When Mg on C's site next to O on C's site in C (Fd-3m) (charge -1, spin 1/2, about Cs symmetry, nucleus: C with 4 C at 1.50 to 1.56 Å, 1.5 Å from the atom with the most spin) is calculated with r²SCAN on HSE06 geometries (remark: in a test radical the isotropic part was over 25% off the all-electron value), the isotropic ¹³C hyperfine coupling constant is -21.8 MHz and the dipolar ¹³C hyperfine coupling constant T (A∥ = a_iso + 2T) is -0.67 MHz. We ran DD-PBE0 on HSE06 geometries on C on Si's site next to interstitial H in 3C-SiC (F-43m) (3C polytype, charge 0, spin 1/2, about C3v symmetry, nucleus: C with 4 Si at 1.88 to 1.89 Å, 4.37 Å from the atom with the most spin, mean of 3 alike) and found that its isotropic ¹³C hyperfine coupling constant is 24.0 MHz, its dipolar ¹³C hyperfine coupling constant T (A∥ = a_iso + 2T) is 1.13 MHz and its atomic spin population (Voronoi partitioning) is 0.014 electrons.